{"compound": "gas-phase dissociative electron attachment e⁻ + SiMe2(NHMe) → SiMe2⁻ + NHMe", "method": "CCSD(T)//ωB97X-D3(BJ)", "remark": "not checked against measurements", "thermodynamic threshold (T = 0 K) [eV]": 2.70}
{"compound": "amorphous In-Ga-Zn oxide (In:Ga:Zn = 2:3:1)", "system": "Ga atom (bonded to 4 O; to 5 O without the defect; 2.44 Å from the defect) at an O vacancy holding one H (charge +1; as H on metal; the missing O was bonded to 1 In and 2 Ga; nearest metals Ga at 2.0 Å, In at 2.0 Å, Ga at 2.4 Å, Ga at 3.5 Å and Zn at 3.5 Å)", "method": "LAK on r2SCAN geometries", "remark": "such values missed their lab check; a learned potential made the glass; the sign means little, as η is near 1", "nuclear quadrupole coupling constant C_Q of ⁷¹Ga [MHz]": 13.5}
{"compound": "surface dissociation step O2(ad) → 2 O(ad) on rhodium(211)", "method": "rev-vdW-DF2", "remark": "this method missed its lab check; it probably has a faster way to split", "activation energy (Ea) relative to the adsorbed reactant state [eV]": 0.23, "ETS relative to the gas-phase reactant [eV]": -1.99}
{"compound": "the reaction SiBrI* → SiBr* + I* on Si-terminated HfSi(210) (axes b < c < a)", "method": "rev-vdW-DF2", "remark": "this method missed its lab check", "activation energy (Ea) relative to the adsorbed reactant state [eV]": 0.13}